Simulation summary

PBEsol gives the wolframite-type ScNbO4(001) surface (5.1 Å thick) a CBM depth below vacuum of 4.05 eV.
r²SCAN predicts that Ba substituting for Eu in EuCd2As2 in P-3m1 (1 in 6) has a density of states within about 0.4 eV of the Fermi energy of 0.279 states/eV per atom, a spin polarization near EF of 76.85 %, a total magnetic moment per cell of 34.89 Bohr magnetons and a maximum site-projected spin moment of 6.854 Bohr magnetons.